Calculated properties

formula, theory, remark, association energy for neutral defects (isolated defects minus complex) [eV]
"V_S–F_S vacancy–substitution complex, coplanar, in isolated monolayer 2H-MoS₂", rev-vdW-DF2, not checked against measurements, 0.29